DFT results

Calculations on the Ca-La-Sn compound CaLaSn₆ (space group P4/mmm) (+2% biaxial strain in the (110) plane, other dimensions held) with PET-OMAD-S (machine-learned potential) yield a strain energy per atom of 7.475 meV per atom and an avg. in-plane stress (+ = tension) of 2.175 GPa.